DFT results

rev-vdW-DF2 gives a two-dimensional (2D) nanosheet of Ge1 S1 Se1 Sn1 (remark: doubtful: it includes the strain energy of another functional's geometry) an enthalpy of mixing from the two-dimensional end members Sn2SSe and Ge2SSe of the same structure type of -0.519 meV atom⁻¹.